Task: estimate the LDA+SOC result for Pt₅Ag (P4/mmm).
Answer: D(E) averaged from about 0.2 eV below to about 0.2 eV above E_F 1.334 states/eV per atom